Computed values

formula, symmetry, case, theory, result, experiment
LaLuAl2O6, "Pmma, orthorhombic", "Pmma-type order, 67% pairs of dissimilar atoms", DFT (PBE), density 7.261 g/cm³; mean distance to the nearest neighbour 1.986 Å; lattice constant a 7.513 Å; lattice constant b 5.309 Å; lattice constant c 5.319 Å, -
Al2Sc3N5, "Immm, orthorhombic", -, DFT (PBEsol), density 4.258 g/cm³; mean distance to the nearest neighbour 2.106 Å; lattice constant a 3.034 Å; lattice constant b 4.389 Å; lattice constant c 15.16 Å; mean distance from the Al site to its 6 nearest neighbours 2.107 Å, -
Y2Ti2O3S3, "P-4m2, tetragonal", -, DFT (PBEsol), density 4.184 g/cm³; mean distance to the nearest neighbour 2.205 Å; lattice constant a 3.670 Å; lattice constant c 12.30 Å; mean distance from the Ti site to its 5 nearest neighbours 2.121 Å, -
B20 nickel monosilicide, "P213, cubic", under uniaxial strain of +4.5% in the [110] direction, DFT (PBE), density 6.193 g/cm³; mean distance to the nearest neighbour 2.349 Å; shortest distance from Si to its first shell of neighbours 2.335 Å; longest distance from Si to its first shell of neighbours 2.513 Å; mean transverse strain -1.729 %, "unstrained NiSi (B31 (MnP type), Pnma): density = 5.86 g/cm³"
Mg2Cd3O5, "R3m, rhombohedral", -, DFT (PBEsol), density 5.339 g/cm³; mean distance to the nearest neighbour 2.073 Å; lattice constant a 3.412 Å; lattice constant c 43.11 Å; mean distance from the Cd site to its 4 nearest neighbours 2.174 Å, -
NbW2MoO8, Cmmm, -, DFT (PBE), density 8.240 g/cm³; mean distance to the nearest neighbour 2.001 Å; lattice constant a 7.009 Å; lattice constant b 7.064 Å; lattice constant c 5.573 Å; mean distance from the Mo site to its 6 nearest neighbours 2.074 Å, -
Ga5ScN6, R3, -, DFT (PBEsol), density 5.594 g/cm³; mean distance to the nearest neighbour 1.957 Å; lattice constant a 5.615 Å; lattice constant c 15.57 Å; mean distance from the Sc site to its 4 nearest neighbours 2.066 Å, -
KLiBi2O6, "R3, rhombohedral", -, DFT (PBEsol), density 6.792 g/cm³; mean distance to the nearest neighbour 2.146 Å; lattice constant a 5.735 Å; lattice constant c 14.42 Å; mean distance from the K site to its 6 nearest neighbours 2.694 Å, -